Calculated properties

[PBEsol] In₆TeS₅, 2D form, uniaxial Δa/a0 = +0.75%, with a the shortest lattice vector: electron effective mass m* = 0.22 m_0
[LDA] InB₇N₈ (space group Cmm2), at 8 GPa: electron effective mass m* = 0.72 m_0
[r²SCAN] Ge8SSe5Te2 (space group Pm): electron effective mass m* = 0.25 m_0
[PBE] ScFeO3 (space group R-3) (remark: doubtful): electron effective mass m* = 4.58 m_0
[SCAN] CsNaSe (space group F4̄3m): electron effective mass m* = 0.32 m_0
[r²SCAN] TaNbO₅ (space group Pmc2₁), (010) in-plane biaxial strain of +1.5%: electron effective mass m* = 0.81 m_0
[PBE] beta-Y₂Si₂O₇ (space group C2/m), (100) in-plane biaxial strain of -0.8%: electron effective mass m* = 0.53 m_0
[PBE] Ag₅PS₄Cl₂ (space group Amm2), (010) in-plane biaxial strain of +0.8%: electron effective mass m* = 0.24 m_0
[PBE] MnSiCO (space group Cm), (001) in-plane biaxial strain of -1.5% (remark: doubtful): electron effective mass m* = 1.74 m_0
[vdW-DF-cx] GeSiO₄ (space group C2), (001) in-plane biaxial strain of -2.4%: electron effective mass m* = 0.85 m_0
[PBE] AuAl₅S₈ (space group F4̄3m): electron effective mass m* = 0.21 m_0
[PBEsol] CaSrZr2O6 (space group P4/mmm): electron effective mass m* = 0.49 m_0
[PBE] HfMoO5 (space group Pm), -3% biaxial strain in the (001) plane (remark: doubtful: the k-points may have missed a band edge, or a crossing of bands): electron effective mass m* = 0.68 m_0
[PBE] Ga₄SeS₃ (space group P3m1), (0001) in-plane biaxial strain of -0.75% (remark: doubtful): electron effective mass m* = 0.57 m_0
[PBEsol] CaH12O6Br2 (space group P321), +0.5% uniaxial strain along [0001]: electron effective mass m* = 0.40 m_0
[PBE] Si₂GeO₆ (space group C222), (001) in-plane biaxial strain of +1%: electron effective mass m* = 0.54 m_0